compound & theory & remark & result \\
\hline
GaAs(110) grown on AlAs(110) & r²SCAN+rVV10 & - & work of separation 1.83 J/m²; shortest distance across 2.45 Å; interface dipole 0.08 eV \\
W(110)/N-terminated Ti₃AlN(001) (antiperovskite structure) interface & r²SCAN+rVV10 & - & work of separation 3.96 J/m²; work of adhesion (at most twice the metal's surface energy) 3.96 J/m²; contact angle 89 degrees; spacing 2.18 Å \\
BaGeF₆(01-12) grown on AlF₃(10-14) & r²SCAN+rVV10 & - & work of separation 0.89 J/m²; shortest distance across 1.86 Å; interface dipole -2.19 eV \\
rhombohedral Al₂O₃(0001) grown on CuBr(111)A & r²SCAN+rVV10 & - & work of separation 0.76 J/m²; shortest distance across 2.07 Å; interface dipole 0.29 eV \\
NaCl(100) grown on CaF₂(111) & r²SCAN+rVV10 & - & work of separation 0.24 J/m²; shortest distance across 2.46 Å; interface dipole 0.37 eV \\
ScF₃(100) grown on InGaN₂(100) [wurtzite (11-20)] & r²SCAN+rVV10 & - & work of separation 1.64 J/m²; shortest distance across 2.13 Å; interface dipole 2.36 eV \\
Pt(001)/TiO₂(110) (brookite structure) interface & r²SCAN+rVV10 & this method failed a lab check: a work of adhesion's change between two substrates & work of separation 1.07 J/m²; work of adhesion (at most twice the metal's surface energy) 1.07 J/m²; contact angle 125 degrees \\
Au(001)/B-terminated ScB₂(11−21) (aluminium diboride structure) interface & r²SCAN+rVV10 & - & work of separation 2.98 J/m²; work of adhesion (at most twice the metal's surface energy) 2.79 J/m²; contact angle 0 degrees; spacing 1.54 Å \\
Fm-3m Co2FeAl(110) on P63/m Nb3Se4(10-10) & r²SCAN+rVV10 & - & work of separation 1.79 J/m²; shortest distance across 2.36 Å; contact potential 1.17 eV \\
PdSi(011) grown on cubic CdS(110) & r²SCAN+rVV10 & this method failed a lab check: work of separation & work of separation 1.23 J/m² \\
cubic ZnS(110) grown on BiFeO₃(11-20) & r²SCAN+rVV10 & - & work of separation 1.06 J/m²; shortest distance across 1.95 Å; interface dipole 1.29 eV \\
R-3 CaSnF6(01-12) on I-42d CuBSe2(103) & r²SCAN+rVV10 & - & work of separation 0.51 J/m²; shortest distance across 1.39 Å; interface dipole 0.26 eV \\